Calculated properties

optB88-vdW run on CdAlCl5 [Immm] finished: cell volume per atom = 25.5 Å³ per atom
PET-OMAD-S (machine-learned potential) run on Ba2SrS3 (barium strontium sulfide) [#164] finished: bulk elastic modulus = 47 GPa
N12-SX run on Sb4AlP5 [#119] finished: theoretical E_gap = 0.00 eV
optB88-vdW run on paramontroseite VO2 finished: net magnetization = 0.33 Bohr magnetons per atom
PBEsol+DMFT run on Y-Rh-Al compound YRh2Al2 [#139] finished: largest lasting magnetic moment of any d shell in the paramagnetic regime = 0.044 Bohr magnetons, largest instantaneous d-shell magnetic moment = 1.123 Bohr magnetons, quasiparticle mass renormalisation = 1.040
PET-OMat-S (machine-learned potential) run on ordered K0.5Na0.5CuS [#8], Cm ordering, 64% unlike pairs finished: formation energy per atom = -0.67 eV/atom
DFT (LDA) run on Ir-Au-Ni compound Ir4Au5Ni [#123] finished: D(E) averaged from about 0.2 eV below to about 0.2 eV above EF = 1.553 states/eV per atom, degree of spin polarisation around EF = -9.88 %, highest spin moment of any atom = 0.375 Bohr magnetons
PET-OMat-S (machine-learned potential) run on Co-Ni-Pt compound Co2NiPt2 [#160] finished: cell volume per atom = 13.1 Å³ per atom
DFT-r2SCAN run on ordered PtIn0.75Al0.25 [#139] finished: D(E) averaged from about 0.2 eV below to about 0.2 eV above EF = 0.332 states/eV per atom
DFT-r2SCAN run on Pd-Ag-Cu compound Pd2AgCu3 [#70] finished: D(E) averaged from about 0.4 eV below to about 0.4 eV above EF = 0.337 states/eV per atom, Voigt–Reuss–Hill shear modulus = 35.05 GPa, Young's modulus (Voigt–Reuss–Hill average) = 97.87 GPa, E − E(I4/mmm) = 30.43 meV per atom, polycrystalline Poisson's ratio ν (Hill average) = 0.396, longitudinal sound speed in the polycrystalline material = 4.431 km/s
LAK run on Al7N2P5 [#119] finished: directional harmonic mean hole mass ⟨1/mh*⟩⁻¹ = 0.437 m₀
PET-MAD-S 1.6 (machine-learned potential) run on V2CS [#194] (remark: without LO-TO splitting) finished: top zone-centre optical mode = 598 cm⁻¹
PET-OMAD-S (machine-learned potential) run on SbTeSe4 [#15] (remark: doubtful: it includes the strain energy of another functional's geometry) finished: formation energy per atom = -0.08 eV/atom
DFT-r2SCAN run on Ti-Pd-Al compound TiPd2Al [#194] finished: cell volume per atom = 15.8 Å³ per atom
MS-PBEl run on chalcopyrite AgAlS2 finished: formation energy per atom = -0.75 eV/atom
r2SCAN+D3(BJ) run on Ta2GaSe2 [R-3m], +1.5% biaxial strain in the (0001) plane, other dimensions held finished: theoretical E_gap = 0.00 eV
HSEsol run on AsS2 [#194] (remark: doubtful: it includes the strain energy of another functional's geometry) finished: E − E(P21) = 527.9 meV per atom
DFT-r2SCAN run on Ta3WAs4 (tantalum tungsten arsenide) [#2] finished: cell volume per atom = 17.5 Å³ per atom
DFT-r2SCAN run on Ba4CuAuAs2 (barium copper gold arsenide) [#123] finished: effective mass of electrons = 0.17 m₀
HSE12s run on MgV2P2O10 [#12], +2% uniaxial deformation along [010] finished: theoretical E_gap = 4.55 eV
DFT-PBEsol run on YHO2 [P21/m] finished: theoretical E_gap = 4.11 eV
PET-MAD-S 1.6 (machine-learned potential) run on Ca-Ag-Pb compound CaAgPb2 [#129] finished: Voigt–Reuss–Hill shear modulus = 13.58 GPa, Young's modulus (Voigt–Reuss–Hill average) = 36.66 GPa, C11 = 57.09 GPa, C12 = 38.30 GPa, C13 = 30.64 GPa, C33 = 53.61 GPa
DFT-PBEsol run on Mg-Lu-Rh-Cu compound MgLu3Rh3Cu2 [#38], (001) plane strained biaxially by +0.8% finished: D(E) averaged from about 0.2 eV below to about 0.2 eV above EF = 0.424 states/eV per atom, total energy per atom referenced to zero strain = 1.001 meV per atom, mean in-plane stress σ∥ (positive = tensile) = 1.209 GPa
DFT-r2SCAN run on CrSi [P213], +3% biaxial strain in the (110) plane, other dimensions held finished: mean in-plane stress σ∥ (positive = tensile) = 13.76 GPa
DFT-PBEsol run on AuGeBi [#156] finished: ρ_calc = 11.45 g/cm^3, mean nearest-neighbor separation = 2.689 Å, cell length a = 4.269 Å, unit cell dimension c = 4.399 Å, average distance from the Ge site to its 3 nearest neighbors = 2.568 Å
rev-vdW-DF2 run on RaO10 [P4/mmm] finished: ρ_calc = 3.163 g/cm^3, mean nearest-neighbor separation = 1.394 Å, cell length a = 6.279 Å, unit cell dimension c = 5.142 Å, average distance from the Ra site to its 8 nearest neighbors = 2.721 Å
MACE-MPA-0 (machine-learned potential) run on CdMg4O5 [I4/mmm] finished: formation energy per atom = -2.42 eV/atom
DFT-HSE06 run on NaLiGaSbS4 [#10] finished: ρ_calc = 3.750 g/cm^3, mean nearest-neighbor separation = 2.594 Å, cell length a = 6.531 Å, b-axis lattice constant = 3.724 Å, unit cell dimension c = 6.710 Å, β angle of the conventional unit cell = 108.4 °
mBEEF run on Al3BNP3 [Cm], +1% biaxial strain in the (010) plane finished: E_onset (α = 10 μm⁻¹) = 2.929 eV, power reflection coefficient at 589 nm = 26.89 %, refractive index at a wavelength of 589 nm = 3.149, optical constant k at λ = 589 nm = 0.119, refractive index at a wavelength of 193 nm = 2.228, optical constant k at λ = 193 nm = 2.642
SevenNet-l3i5 (machine-learned potential) run on CaMnIrGe2 [I-4m2] (remark: without LO-TO splitting) finished: top zone-centre optical mode = 237 cm⁻¹
LAK run on Hf2TaS2Se4 [#156], +1.6% uniaxial deformation along [0001] finished: D(E) averaged from about 0.2 eV below to about 0.2 eV above EF = 0.290 states/eV per atom
MS0 run on Nb-Mo compound NbMo7 [#123], at 20 GPa finished: D(E) averaged from about 0.2 eV below to about 0.2 eV above EF = 0.486 states/eV per atom